First-principles data

At the TASK on r²SCAN geometries level, AlP (space group F-43m) doped with 3.8×10²⁰ cm⁻³ Zn occupying 1.56% of the Al sublattice (neutral dopants arranged periodically, fixed undoped r2SCAN cell, without spin-orbit interaction) (remark: the same calculation in HSE06 missed its lab check) shows a calculated doped-minus-undoped band gap difference using the host-like band edges of -0.068 eV.

At the TASK on r²SCAN geometries level, β-Ga2O3 (C2/m) with 8.33% Ta occupancy of the Ga sublattice (N_Ta = 3.2×10²¹ cm⁻³) (r2SCAN cell dimensions of the dopant-free crystal, periodic neutral dopants on 6-coordinate sites with O ligands, local point group m, spin-orbit effects excluded) (remark: the same calculation in HSE06 missed its lab check; dopant states pin the Fermi level, so the carrier count is an estimate) shows a calculated doped-minus-undoped band gap difference using the host-like band edges of 0.138 eV.

According to DFT-r2SCAN, CdTe (F-43m) with P on 6.25% of the Te sites (9.0×10²⁰ cm⁻³) (periodic array of neutral dopants, at the undoped r2SCAN+rVV10 lattice, no spin-orbit coupling) (remark: the same calculation in HSE06 missed its lab check) has a calculated doped-minus-undoped band gap difference using the host-like band edges of -0.049 eV.

According to r²SCAN on r²SCAN+rVV10 geometries, 2H-MoSe2 (P63/mmc) with a substitutional Tc_Mo density of 6.7×10²⁰ cm⁻³ (4.17% of the Mo sublattice) (layered bulk, q = 0 dopants in a periodic supercell, cell fixed at the host r2SCAN+rVV10 lattice, dopant site mm2, spin-orbit coupling not included) (remark: not checked against measurements; another form is close in energy, and other methods may prefer it; other states lie between the host-like edges) has a calculated doped-minus-undoped band gap difference using the host-like band edges of -0.006 eV.

According to LAK on r²SCAN geometries, MgZnO2 (Pmc21) with Si on 6.25% of the Mg sites (1.3×10²¹ cm⁻³) (ordered alloy, periodic array of neutral dopants, at the undoped r2SCAN lattice, no spin-orbit coupling) (remark: the same calculation in HSE06 missed its lab check) has a calculated doped-minus-undoped band gap difference using the host-like band edges of -0.113 eV.

According to DFT-r2SCAN, Si3Ge (space group P-4m2) in which Te replaces 0.521% of the Si atoms (1.9×10²⁰ cm⁻³) (ordered alloy, charge-neutral dopants repeated periodically, Si_2Ge_2-coordinated site, cell at the pristine-host r2SCAN lattice, site symmetry mm2 (C2v), spin-orbit omitted) (remark: the same calculation in HSE06 missed its lab check; another form is close in energy, and other methods may prefer it) has a calculated doped-minus-undoped band gap difference using the host-like band edges of -0.020 eV.

According to LAK on r²SCAN geometries, GaN (P63mc) with Zr on 6.25% of the Ga sites (2.7×10²¹ cm⁻³) (periodic array of neutral dopants, at the undoped r2SCAN lattice, no spin-orbit coupling) (remark: the same calculation in HSE06 missed its lab check; dopant states pin the Fermi level, so the carrier count is an estimate) has a calculated doped-minus-undoped band gap difference using the host-like band edges of 0.105 eV.

According to DFT-r2SCAN, Zn2SnO4 (P4122) doped to 1.5×10²¹ cm⁻³ with Hf on the Sn sublattice (12.5% of sites) (neutral dopants arranged periodically, fixed undoped r2SCAN cell, without spin-orbit interaction) (remark: the same calculation in HSE06 missed its lab check) has a calculated doped-minus-undoped band gap difference using the host-like band edges of 0.162 eV.

At the LAK on r²SCAN geometries level, BP (space group F-43m) doped with 6.7×10²⁰ cm⁻³ Si occupying 1.56% of the B sublattice (neutral dopants arranged periodically, fixed undoped r2SCAN cell, without spin-orbit interaction) (remark: the same calculation in HSE06 missed its lab check) shows a calculated doped-minus-undoped band gap difference using the host-like band edges of -0.051 eV.

At the DFT-r2SCAN level, AlSb (F-43m) with Ge on 1.56% of the Sb sites (2.7×10²⁰ cm⁻³) (periodic array of neutral dopants, at the undoped r2SCAN+rVV10 lattice, no spin-orbit coupling) (remark: the same calculation in HSE06 missed its lab check) shows a calculated doped-minus-undoped band gap difference using the host-like band edges of -0.022 eV.

According to DFT-r2SCAN, InAs (F-43m) with 6.25% of the In atoms replaced by Pb (1.1×10²¹ cm⁻³) (ordered doping with neutral centers, lattice parameters constrained to undoped r2SCAN+rVV10 values, excluding spin-orbit coupling) (remark: not checked against measurements; the doped cell's gap is inverted; its carriers are neither clearly free nor bound) has a calculated doped-minus-undoped band gap difference using the host-like band edges of -0.202 eV.

At the TASK on r²SCAN geometries level, AlAs (space group F-43m) doped with 3.4×10²⁰ cm⁻³ C occupying 1.56% of the As sublattice (neutral dopants arranged periodically, fixed undoped r2SCAN cell, without spin-orbit interaction) (remark: the same calculation in HSE06 missed its lab check) shows a calculated doped-minus-undoped band gap difference using the host-like band edges of -0.019 eV.

At the DFT-r2SCAN level, S-substituted In2O3 (Ia-3, 2.08% of O atoms replaced, dopant density 9.5×10²⁰ cm⁻³) (neutral dopants arranged periodically, fixed undoped r2SCAN cell, without spin-orbit interaction) (remark: the same calculation in HSE06 missed its lab check; other states lie between the host-like edges) shows a calculated doped-minus-undoped band gap difference using the host-like band edges of 0.105 eV.

At the HSE06 on r²SCAN geometries level, InSb (space group F-43m) doped with 4.5×10²⁰ cm⁻³ Sn occupying 3.12% of the Sb sublattice (ordered doping with neutral centers, lattice parameters constrained to undoped r2SCAN+rVV10 values, excluding spin-orbit coupling) (remark: this method missed its lab check) shows a calculated doped-minus-undoped band gap difference using the host-like band edges of -0.039 eV.

According to LAK on r²SCAN geometries, ZnSe (space group F-43m) doped with 3.4×10²⁰ cm⁻³ Cl occupying 1.56% of the Se sublattice (neutral dopants arranged periodically, fixed undoped r2SCAN cell, without spin-orbit interaction) (remark: the same calculation in HSE06 missed its lab check) has a calculated doped-minus-undoped band gap difference using the host-like band edges of -0.038 eV.

At the LAK on r²SCAN geometries level, cubic BN (F-43m) with S on 3.12% of the N sites (2.7×10²¹ cm⁻³) (periodic array of neutral dopants, at the undoped r2SCAN lattice, no spin-orbit coupling) (remark: the same calculation in HSE06 missed its lab check) shows a calculated doped-minus-undoped band gap difference using the host-like band edges of -0.303 eV.